First-principles data

formula & symmetry & system & method & result \\
\hline
Zr$_{3}$Ta$_{3}$Al$_{2}$C$_{4}$ & P3m1, trigonal & neutral antisite aluminum on the tantalum sublattice (AlTa) (site 2 of 3), 36-atom host supercell & HSE06 hybrid DFT & DOS within ~0.4 eV of E$_{F}$ 0.267 states/eV per atom \\
TiV2WN2 & Imm2 & (100) surface, 3.9 Å film & DFT (PBEsol) & surface energy σ 2.1 J m⁻² \\